Computed values

Q: What does r²SCAN+SOC give for tetragonal intermetallic CaTi2Ga4 (I4/mmm) (remark: doubtful: it includes the strain energy of another functional's geometry)?
A: The formation energy per atom is -0.5 eV atom⁻¹.